## ordered In<sub>0.5</sub>Ga<sub>0.5</sub>N(010) surface (Cm), thickness t = 15.1 Å
DFT (LDA) results
electron affinity: 5.10 eV

## LiFeP(100) surface (P4/nmm), thickness t = 3.6 Å
DFT (LDA) results
remark: doubtful
density of states within about 0.2 eV of the Fermi level: 1.024 states/eV per atom

## Cs3Rb3Cl3IBr2 (Cmm2), Te substituting for Br, 1 in 6
DFT-PBEsol results
lattice constant a: 5.815 Å
lattice constant b: 17.45 Å
lattice constant c: 8.377 Å
mean distance from the doped site to its 14 nearest neighbours: 3.908 Å
change in volume per atom: 1.015 %

## WIrO<sub>4</sub>(010) surface (Cmmm), thickness t = 10.0 Å
DFT-PBEsol results
work function: 4.80 eV

## InGa<sub>2</sub>As<sub>3</sub>(100) surface (I-4m2), thickness t = 10.4 Å
DFT-HSE06 results
theoretical smallest direct gap: 1.363 eV

## TaCo3, (0001) film, about 10 Å thick
DFT-PBE results
net moment: 0.54 μB per atom

## ScInO<sub>3</sub> (R-3)
DFT-PBEsol results
elastic Debye temperature: 517.5 K

## Cu<sub>2</sub>O (Pn-3m), neutral interstitial O (O<sub>i</sub>), supercell of 24 atoms, under oxygen-rich conditions
DFT-r2SCAN results
remark: doubtful: it includes the strain energy of another functional's geometry
defect formation energy: -0.23 eV